Computed values

- Cs2LiSbI6 (Amm2): PET-OMat-S (machine-learned potential) E_form -1.10 eV atom⁻¹
- PdAg3 (P-6m2): DFT-PBEsol E_form -0.02 eV atom⁻¹
- ZrTiS2Se2 (Pm), isolated sheet, 1L nanosheet: PBE+D3(BJ) E_form -1.27 eV atom⁻¹
- Bi2Sb6SeS5Te6 (Pm): r²SCAN+D4 (remark: doubtful: it includes the strain energy of another functional's geometry) E_form -0.24 eV atom⁻¹
- W4Ge3Si5 (Amm2): DFT-PBEsol E_form -0.27 eV atom⁻¹
- PtSe (P42/m): DFT-r2SCAN (remark: doubtful: it includes the strain energy of another functional's geometry) E_form -0.37 eV atom⁻¹
- lithium metatantalate (LiTaO3) (Cmcm): DFT-PBEsol E_form -2.60 eV atom⁻¹ [experiment: LiTaO3 (hexagonal, R3c): formation enthalpy = -1419.2 kJ/mol (298 K)]
- MgZnI4 (P2/m), isolated sheet, 1L nanosheet: r²SCAN+D3(BJ) E_form -1.08 eV atom⁻¹
- ScAl2Ru3 (P-3m1): LAK (remark: doubtful: it includes the strain energy of another functional's geometry) E_form -0.69 eV atom⁻¹
- In4Ga2As3P3 (P1): DFT-PBEsol (remark: doubtful: it relaxed to a cell whose proportions differ from the given one's by over 8%) E_form -0.23 eV atom⁻¹
- Ca2HfZrS6 (R3): WC E_form -1.77 eV atom⁻¹
- Cr2TiS4 (C2/m): DFT-r2SCAN (remark: doubtful: it includes the strain energy of another functional's geometry) E_form -1.21 eV atom⁻¹
- Ge2BiSbTe4Se (Cm): PET-MAD-S 1.6 (machine-learned potential) E_form -0.11 eV atom⁻¹
- Ga3As2Sb (P3m1): PET-MAD-S 1.6+D3(BJ) (machine-learned potential) E_form -0.34 eV atom⁻¹
- KNa2AsO4 (I-42m): DFT (LDA) (remark: doubtful: it includes the strain energy of another functional's geometry) E_form -1.92 eV atom⁻¹
- HfW2VO8 (Pmm2): DFT-PBEsol (remark: doubtful) E_form -2.24 eV atom⁻¹
- SrCa3Pb2Ti2O12 (P-4): MACE-MPA-0 (machine-learned potential) E_form -2.52 eV atom⁻¹
- WMo (Cmmm): DFT-PBE E_form 0.00 eV atom⁻¹
- K2Na2PCl (Pmn21): PW91 E_form -0.82 eV atom⁻¹
- gamma-CuTi-type ZrAg: DFT-PBEsol E_form -0.16 eV atom⁻¹
- SnPb3SSe2Te (Pmmm): LAK E_form -0.56 eV atom⁻¹
- FeSb (P63/mmc): PET-OMat-S (machine-learned potential) E_form 0.03 eV atom⁻¹ [experiment: formation enthalpy = -10 kJ/mol]
- InGaTe2 (P2/m): DFT-PBE E_form -0.25 eV atom⁻¹
- Ge5SiN8 (F-43m): DFT (LDA) (remark: doubtful: it includes the strain energy of another functional's geometry) E_form -0.51 eV atom⁻¹